When zinc monoselenide [P4₂/mnm, tetragonal] ((100) in-plane biaxial strain of -0.75%) is calculated with hybrid DFT (HSE06), the c-axis length is 4.018 Å, the D_calc is 4.946 g/cm^3, the mean distance to the closest neighbouring atom is 2.438 Å, the shortest Zn–neighbor distance in the first coordination shell is 2.438 Å, the maximum distance from Zn to its first-shell neighbors is 2.508 Å and the strain along the (100) plane normal is 0.902 %. Experiment gives unstrained ZnSe (cubic, F-43m) a density of 5.26 g/cm³.
When lanthanum yttriate [R3̄, rhombohedral] ((112̄0) in-plane biaxial strain of -0.75%) is calculated with hybrid DFT (HSE06), the c-axis length is 15.42 Å, the D_calc is 5.785 g/cm^3, the mean distance to the closest neighbouring atom is 2.270 Å, the shortest Y–neighbor distance in the first coordination shell is 2.245 Å, the maximum distance from Y to its first-shell neighbors is 2.336 Å and the strain along the (112̄0) plane normal is 0.659 %.